First-principles data

rev-vdW-DF2 predicts that the reaction OC(O)CCO* → CC(O)O* + CO* on Ir(100) (remark: not checked against measurements) has a reaction energy relative to isolated adsorbed species, without coadsorbate interactions of -0.95 eV.

optB88-vdW//rev-vdW-DF2 predicts that the splitting of surface-bound H2O into surface-bound OH and one hydrogen adatom on rhodium (211) precovered with methylcyclopentadienyl at an areal density of 1.7 nm⁻² (1.78 nm² cell) (remark: not checked against measurements; the layer rearranges into a lower form than its reference; the layer has a lower arrangement that the search missed) has a reaction energy relative to isolated adsorbed species, without coadsorbate interactions of -0.69 eV.